We ran r2SCAN on a learned potential's paths on V_B migration in ruthenium aluminum boride Ru4Al3B2 (P4/mmm) (path: the easiest that leads in all three directions) and found that its energy barrier for 3D migration is 3.93 eV.
When V_Cu migration in Cu2MgGeSe4 (I-42m) (ion charge: 1, path: the easiest that leads in all three directions) is calculated with r2SCAN on a learned potential's paths, the energy barrier for 3D migration is 1.12 eV.
When V_O migration in barium manganese oxide Ba4Mn3O10 (Cmce) (ion charge: -2, path: the easiest that leads in all three directions) is calculated with r2SCAN+U on a learned potential's paths, the energy barrier for 3D migration is 2.60 eV.
We ran r2SCAN on a learned potential's paths on V_Cu migration in Cu-Sn compound Cu3Sn (P63/mmc) (path: the easiest that leads in all three directions) and found that its energy barrier for 3D migration is 1.08 eV.
We ran r2SCAN on a learned potential's paths on F migration by the vacancy mechanism in LaF3 (P-3c1) (charge: -1, path: the easiest that leads in all three directions) and found that its energy barrier for 3D migration is 0.11 eV.
When V_Cu migration in CuAu-ordered CuInS2 (ion charge: 1, path: the easiest that leads in all three directions) is calculated with r2SCAN on a learned potential's paths, the energy barrier for 3D migration is 1.39 eV.
We ran r2SCAN+U+rVV10 on a learned potential's paths on diffusion of interstitial Na in cesium sodium cobalt chloride Cs2NaCoCl6 (Immm) (ion charge: 1, path: the easiest that leads in all three directions) and found that its energy barrier for 3D migration is 0.47 eV.
We ran r2SCAN on a learned potential's paths on V_O migration in barium strontium titanium oxide BaSr3Ti4O12 (I4mm) (ion charge: -2, path: the easiest that leads in all three directions) and found that its energy barrier for 3D migration is 0.58 eV.
When Zn migration by the interstitial mechanism in Zn2TiON2 (Cmc21) (charge: 2, path: the easiest that leads in all three directions) is calculated with r2SCAN on a learned potential's paths, the energy barrier for 3D migration is 0.21 eV.
When V_N migration in gallium aluminum nitride GaAlN2 (P3m1) (ion charge: -3, path: the easiest that leads in all three directions) is calculated with r2SCAN on a learned potential's paths, the energy barrier for 3D migration is 3.59 eV.
We ran r2SCAN+rVV10 on a learned potential's paths on Se migration by the interstitial mechanism in α-SnSe (Pnma) (path: the easiest that leads in all three directions) and found that its energy barrier for 3D migration is 0.45 eV.
We ran r2SCAN on a learned potential's paths on Mg migration by the interstitial mechanism in MgZn7O8 (P3m1) (charge: 2, path: the easiest that leads in all three directions) and found that its energy barrier for 3D migration is 1.29 eV.
We ran r2SCAN on a learned potential's paths on La migration by the vacancy mechanism in La3Ag2Ga (P4/mmm) (path: the easiest that leads in all three directions) and found that its energy barrier for 3D migration is 0.76 eV.
We ran r2SCAN on a learned potential's paths on Pd migration by the interstitial mechanism in vysotskite (PdS) (P42/m) (charge: 2, path: the easiest that leads in all three directions) and found that its energy barrier for 3D migration is 0.79 eV.
When V_W migration in tungsten boride W2B (I4/mcm) (path: the easiest that leads in all three directions) is calculated with r2SCAN on a learned potential's paths, the energy barrier for 3D migration is 3.26 eV.
We ran r2SCAN on a learned potential's paths on La migration by the vacancy mechanism in orthorhombic LaScO3 (Pnma) (charge: 3, path: the easiest that leads in all three directions) and found that its energy barrier for 3D migration is 3.45 eV.